Calculated properties

r2SCAN+rVV10 predicts that Sr3CaBr8 in R-3m has a layer thickness between outermost atomic planes of 3.21 angstrom, a layer strain upon isolation from the bulk of -1.4 %, a bulk layer spacing d of 5.96 angstrom and a min. interlayer contact length of 3.84 angstrom.
r2SCAN+rVV10 gives PdO2 in P-3m1 a layer thickness between outermost atomic planes of 1.96 angstrom, a layer strain upon isolation from the bulk of -0.5 %, a bulk layer spacing d of 4.14 angstrom and a min. interlayer contact length of 2.82 angstrom.
r2SCAN+rVV10 gives Al₂NiSe₄ in R3̄m a layer thickness between outermost atomic planes of 9.37 angstrom, a layer strain upon isolation from the bulk of 0.0 %, a bulk layer spacing d of 12.73 angstrom and a min. interlayer contact length of 4.01 angstrom.
r2SCAN+rVV10 predicts that Ca₃BaI₈ in R3̄m has a layer thickness between outermost atomic planes of 3.60 angstrom, a layer strain upon isolation from the bulk of -0.2 %, a bulk layer spacing d of 6.96 angstrom and a min. interlayer contact length of 4.21 angstrom.